First-principles data

At the DFT-LDA level, a neutral Li-on-Ta antisite in ferroelectric LiTaO3 (R3c) (40-atom cell, from the pure elements) (remark: doubtful: it includes the strain energy of another functional's geometry) shows an E_f of 14.21 eV.

According to rev-vdW-DF2, a neutral v_Zr center in HfZrS2Te2 (Pm) (24-atom cell, from the pure elements) has an E_f of 4.72 eV.

According to MACE-MPA-0 (machine-learned potential), a neutral Hf-on-Nb antisite (site 1 of 3) in HfZr2Nb3N6 (Pm) (24-atom cell, from the pure elements) has an E_f of -1.52 eV.

According to PBE+D3(BJ), a neutral v_Te center (site 3 of 3) in Hf4S2Se3Te3 (P3m1) (36-atom cell, from the pure elements) has an E_f of 2.68 eV.

At the DFT-LDA level, a neutral v_Mg center (4-fold site) in Mg2AsI (R3m) (28-atom cell, from the pure elements) shows an E_f of 1.81 eV.

At the DFT (PBEsol) level, a neutral v_Ag center (site 2 of 2) in Ag2AlGaTe4 (I-4) (32-atom cell, from the pure elements) shows an E_f of 0.66 eV.

According to DFT (PBEsol), a neutral Y-on-Hf antisite (next to 2 Co) in Y3Hf3CoHg2 (Amm2) (27-atom cell, from the pure elements) has an E_f of 0.01 eV.

At the DFT-LDA level, a neutral v_Sb center in K3TaSb2O9 (P-3m1) (30-atom cell, from the pure elements) shows an E_f of 13.64 eV.